We ran r²SCAN on CsLaIr4Ge2Si2 [P4mm] and found that its bulk modulus K is 59 GPa.
We ran r²SCAN on Zr2MoSi4As2 [I4/mmm] and found that its bulk modulus K is 134 GPa.
We ran r²SCAN on CoNiAs [Amm2] and found that its bulk modulus K is 156 GPa.
We ran r²SCAN on Ni2TiGe [P63/mmc] and found that its bulk modulus K is 186 GPa.
We ran r²SCAN+rVV10 on Li3Sc4O5 [P-3m1] and found that its bulk modulus K is 69 GPa.
When Sc4Co4Ge7 [I4/mmm] is calculated with r²SCAN, the bulk modulus K is 124 GPa.
We ran r²SCAN+rVV10 on K2Sc6Te9 [P-31m] and found that its bulk modulus K is 34 GPa.
When TiTaRu2 [Fm-3m] is calculated with r²SCAN, the bulk modulus K is 251 GPa.
We ran r²SCAN+rVV10 on Sr4Sn5As6 [P3m1] and found that its bulk modulus K is 42 GPa.
When La12ScPd11AgSn11 [Amm2] is calculated with r²SCAN, the bulk modulus K is 83 GPa.
We ran r²SCAN+rVV10 on B2AsP [Pna2_1] and found that its bulk modulus K is 158 GPa.
We ran r²SCAN on Ni3Cd2Al2 [I4/mmm] and found that its bulk modulus K is 122 GPa.
When Li2Ti2As2O [I4/mmm] is calculated with r²SCAN, the bulk modulus K is 75 GPa.
When MnAlSi [C2/c] is calculated with r²SCAN, the bulk modulus K is 192 GPa.
We ran r²SCAN on BaSn3O4 [P-62c] and found that its bulk modulus K is 40 GPa.
When Rb2SrF4 [Pbam] is calculated with r²SCAN+rVV10, the bulk modulus K is 34 GPa.
When Ag2Nb13S24 [P3m1] is calculated with r²SCAN, the bulk modulus K is 59 GPa.
When BiIF2 [P-3m1] is calculated with r²SCAN+rVV10, the bulk modulus K is 60 GPa.
When Ac3Au3Sb4 [I-43d] is calculated with r²SCAN, the bulk modulus K is 72 GPa.
We ran r²SCAN+rVV10 on RbGaSe2 [C2/c] and found that its bulk modulus K is 29 GPa.
When Li5Ga2C12 [P-3m1] is calculated with r²SCAN+rVV10, the bulk modulus K is 107 GPa.
When 1T-PdSe2 [P-3m1] is calculated with r²SCAN+rVV10, the bulk modulus K is 64 GPa.
When KNiCu5AlAs2 [R3m] is calculated with r²SCAN, the bulk modulus K is 74 GPa.
When alpha-HgCrO4 is calculated with r²SCAN+U, the bulk modulus K is 28 GPa.